## PtNi$_6$AgAl$_8$ (Cmmm)
PET-OMat-S (machine-learned potential) results
bulk elastic modulus: 152 GPa